Computed values

Formula & Space group & Case & Method & Remark & Result & experimental value \\
\hline
Li2YScS4 & P2/m & on the lattice of Li2YScSe4 & HSE & - & theoretical minimum direct band gap 3.045 eV & - \\
Mg2C3 & Pnnm & pressurized to 3 GPa & HSE & - & theoretical minimum direct band gap 3.552 eV; median optical excitation energy 6.040 eV & - \\
WCaO4 & I41/a & +6.75% shear deformation between [110] and [001] & EV93 & - & theoretical minimum direct band gap 4.258 eV & - \\
SnCsS3 & P-1 & - & PBE0 & - & theoretical minimum direct band gap 3.620 eV & band gap = 2.44 eV (triclinic) \\
SnSrCs2GeTe4 & Cm & with the lattice vectors of Cs2SrSnGeSe4 & HSE & - & theoretical minimum direct band gap 1.428 eV & - \\
C20H20S2 & P-1 & pressurized to 2 GPa & HSE06+D3 & - & theoretical minimum direct band gap 3.356 eV & - \\
nitronium nitrate (N2O5) & P63/mmc & - & r2SCAN+D3(BJ) & - & theoretical minimum direct band gap 1.588 eV & - \\
Pb2P2O7 & C2/m & - & mBJ & - & theoretical minimum direct band gap 4.883 eV & - \\
Be3Zn3S4Te2 & P3m1 & -0.75% biaxial strain in the (0001) plane & WC & - & theoretical minimum direct band gap 1.280 eV & - \\
CdAg2SiS2Se2 & C2 & - & r2SCANh & - & theoretical minimum direct band gap 1.821 eV; median optical excitation energy 6.210 eV & - \\
vacancy-ordered double perovskite Rb2SeBr6 & - & uniaxial [111] strain of +1.2% & DD-r2SCANH & - & theoretical minimum direct band gap 3.639 eV & - \\
SeO2 & Cc & - & HSE06+D3 & - & theoretical minimum direct band gap 4.817 eV; harmonic average of the effective mass of holes over crystal directions 2.466 m_0 & - \\
AgSO3 & P21/m & - & B1WC & - & theoretical minimum direct band gap 2.689 eV & - \\
WMo3Zr2O16 & P1 & (001) plane strained biaxially by -1% & GGA-PBEsol & - & theoretical minimum direct band gap 3.009 eV & - \\
In2K2S3Te & C2 & (010) plane strained biaxially by +2% & HSE & - & theoretical minimum direct band gap 2.754 eV; strain energy per atom 2.995 meV atom⁻¹; average of the two in-plane principal stresses (tension taken as positive) 0.755 GPa & - \\
ZrSiC2 & P63mc & - & LDA & - & theoretical minimum direct band gap 0.695 eV & - \\
YCuSTe & P21/c & +0.75% shear strain between [010] and [100] & Hartree-Fock & - & theoretical minimum direct band gap 6.702 eV & - \\
AgAuZnSiS4 & I-4 & - & GGA-PBEsol & - & theoretical minimum direct band gap 0.776 eV & - \\
alpha-B & R-3m & (11-20) plane strained biaxially by +1.6% & r²SCAN & - & theoretical minimum direct band gap 2.079 eV & B (amorphous): smallest direct gap = 2.08 eV (298 K, onset of direct absorption, tentative assignment, 0.37 um film, optical absorption) \\
TiPt2Se4Te2 & Cm & on the lattice of ZrPt2Se4Te2 & BEEF-vdW & doubtful: the gap is so narrow that the bands may be crossed or inverted & theoretical minimum direct band gap 0.239 eV & - \\
Ga2InY2N5 & I4mm & - & optB88-vdW & - & theoretical minimum direct band gap 0.511 eV & - \\
C16H12O2Se9 & P-1 & with the lattice vectors of C16H12O2S9 & DD-PBE0 & - & theoretical minimum direct band gap 2.109 eV & - \\
TaLaBa2O6 & P21/c & +2.4% biaxial strain parallel to (010), zero out-of-plane strain & HSE & - & theoretical minimum direct band gap 5.048 eV; average of the two in-plane principal stresses (tension taken as positive) 6.509 GPa & - \\
C14H12O8S4 & P-1 & - & PBEsol+D3(BJ) & - & theoretical minimum direct band gap 0.918 eV & - \\